DFT results

HSE gives Co at the Ru position in L21 NbRu2Al (1 in 16) a substitution energy of 2.1 eV.

GGA-PBEsol gives Hf3BSe3 (P21/m) (remark: without LO-TO splitting) a highest zone-center phonon of 591 cm-1.

r²SCAN predicts that Co2Ni3 (I4/mmm) has a magnetic moment of 1.2 μB/atom.

TM gives Te at the Se position in V2Se (P4/nmm) (1 in 8) a density of states within about 0.4 eV of the Fermi level of 0.792 states/eV per atom.

WC predicts that SrAgCu2Sb2 (P-3m1) has a density of states within about 0.2 eV of the Fermi level of 0.450 states/eV per atom.

r²SCAN gives V6MoMn (Cmmm) a density of 7.214 g/cm³, a mean distance to the nearest neighbour of 2.544 Å, a lattice constant a of 5.929 Å, a lattice constant b of 11.96 Å, a lattice constant c of 2.963 Å and a mean distance from V to its 14 nearest neighbours of 2.749 Å.

GGA-PBEsol gives Rb3RhCl2F4 (C2/m) (remark: doubtful: the cell and its end members may not have kept one structure) an energy of mixing from Rb3RhCl6 and Rb3RhF6 in the P-3m1 structure of 6.051 meV/atom.

GGA-PBEsol gives Mg2Ir2Al (Immm) a density of states within about 0.2 eV of the Fermi level of 0.426 states/eV per atom.